First-principles data

Task: estimate the MACE-MPA-0 (machine-learned potential) result for a (11-20)-oriented surface of nickel cobalt germanide NiCo2Ge2 [#187] (film thickness 3.9 Å) (remark: not the ground state).
Answer: specific surface energy 1.2 J/m²

Task: estimate the PBEsol result for a (11-20)-oriented surface of Co3NiCu2 intermetallic [#187] (film thickness 6.2 Å).
Answer: electron work function 4.6 eV